DFT results

UBi₂ (uranium dibismuthide) (P4/nmm), (001) surface plane, film thickness 8.8 Å by r2SCAN (remark: not the ground state) → work function 4.3 eV
magnesium zinc selenide MgZnSe₂ (I4̄2d) by DD-RSH-CAM → calculated widest gap near the Fermi level 3.517 eV, calculated gap between filled and empty levels 3.517 eV
Sc-Zr-Al compound ScZr₂Al (P4/mmm), Hf(Zr), x_Hf = 12.5% by PBEsol → density of states within about 0.4 eV of the Fermi level 0.932 states/eV per atom
Ir-Rh-Co-Al compound IrRhCoAl₃ (P4mm) by r2SCAN → lattice constant a 2.948 Å, lattice constant c 8.759 Å
PrAsO₄ (praseodymium(III) arsenate) (I4₁/a) by rMS-RPBEl → net magnetic moment 0.3 μB per atom
Zr3TiN4 (I4/mmm), Hf substituting for Zr (site 1 of 2), 16.7% Hf by r2SCAN → lattice constant a 4.514 Å, lattice constant c 8.989 Å, mean distance from the doped site to its 6 nearest neighbours 2.226 Å, change in volume per atom -0.505 %
BC₂LaY (I4mm), (100) surface plane, film thickness 11.2 Å by PBEsol (remark: doubtful: the cells may differ in a second way, such as a distortion that only some of them made, so their differences needn't come from the stated change) → work function 3.6 eV
Ga-Al compound GaAl₅ (P6̄m2) by r2SCAN → density of states within about 0.4 eV of the Fermi level 0.351 states/eV per atom
rocksalt potassium chloride, V(K)⁰, 32 atoms per supercell by HSE06 → net spin moment of the cell 1 μB, largest spin moment on one atom 0.141 μB
Fe2Ge, (10-10) film, about 11 Å thick, with Ni for the outermost Fe by PBEsol → density of states within about 0.2 eV of the Fermi level 0.826 states/eV per atom, spin polarisation near the Fermi level -56.88 %, largest spin moment on one atom 2.522 μB
MgNd2TiO6 (P21/c) by SevenNet-0+D3(BJ) (machine-learned potential) → bulk modulus 156 GPa
Br₂NbSe₂ (C2/m), Te(Se) (site 1 of 2), site fraction 1/20 by HSE06+D3(BJ) (remark: doubtful: it includes the strain energy of another functional's geometry) → substitution energy 0.6 eV
PdSe₂ (palladium diselenide) (Pbca), Be(Pd), site fraction 1/8 by r2SCAN-L → calculated gap between filled and empty levels 0.000 eV
calcium iridium boride Ca₃Ir₂B (C2/c), Ca(Ir)⁰, 24 atoms per supercell by PBEsol → density of states within about 0.4 eV of the Fermi level 0.500 states/eV per atom
Nb-W-Mo compound NbW₃Mo (Fmm2), (010) surface plane, film thickness 9.0 Å by r2SCAN+SOC (remark: doubtful: it includes the strain energy of another functional's geometry) → surface energy 3.2 J/m²
Mg-Au-Sn compound Mg₄Au₂Sn (R3̄m), (0001) surface plane, film thickness 7.7 Å by r2SCAN → density of states within about 0.2 eV of the Fermi level 0.266 states/eV per atom
CGe₃Si (Cm), (010) surface plane, film thickness 7.3 Å by HSE06 → ionization potential 5.0 eV
manganese nitride Mn₃N, (112̄0) slab, thickness ≈ 8 Å, Fe substituted for the outermost Mn by PBEsol → calculated band gap 0.0 eV
Mn-Co-Sn compound Mn₂CoSn (F4̄3m), (110) surface plane, film thickness 4.2 Å by optPBE-vdW (remark: doubtful: the cells may be in different spin or electronic states, so their differences needn't come from the stated change) → net magnetic moment 2.1 μB per atom
SrO (strontia) (P4₂/mnm) by MACE-MPA-0 (machine-learned potential) → formation energy -2.7 eV per atom [experiment: SrO (Fm-3m): formation enthalpy = -592 kJ/mol (298 K)]
Pd-Al compound Pd₅Al₂ (C2/c), Pt(Pd) (12-fold site), site fraction 1/20 by PBEsol → substitution energy -0.1 eV
potassium calcium bromide K₂CaBr₄ (C2/m), (100) surface plane, film thickness 6.1 Å by r2SCAN+D3(BJ)-ATM → surface energy 0.2 J/m²
LiCuIn4AsPS4 (Pmn21) by r2SCAN → energy of mixing from LiCuIn4As2S4 and LiCuIn4P2S4 in the Pmn21 structure 1.798 meV/atom
ScNbRuRh (F-43m), neutral Nb-on-Rh antisite, 32-atom cell, from the pure elements by HSE06 (remark: doubtful: it includes the strain energy of another functional's geometry) → formation energy 0.6 eV